Calculated properties

According to revTPSS, A15 V₃Pd (remark: doubtful: it includes the strain energy of another functional's geometry) has a formation enthalpy of -0.13 eV per atom.

At the rVV10 level, trigonal NiPtO₄ [P3̄m1] (2 + 2 superlattice) (remark: doubtful: the gap is so narrow that the bands may be inverted) shows a CBM effective mass of 1.21 m_0.

At the SevenNet-0 (machine-learned potential) level, Sc2Te3 [I41md] shows a C44 of 5.63 GPa, a highest Γ-point phonon frequency of the simulation cell of 268.2 cm^-1, a VRH Poisson's ratio of 0.315, a longitudinal sound velocity vl (polycrystalline) of 2.158 km s⁻¹, a transverse elastic wave velocity in the polycrystal of 1.122 km s⁻¹ and a θD from elastic constants of 105.0 K.

According to r²SCAN+rVV10, rhombohedral V₃Mo₃RhGa [R3] (1 + 1 superlattice) (remark: doubtful: it includes the strain energy of another functional's geometry) has a formation enthalpy of -0.21 eV per atom.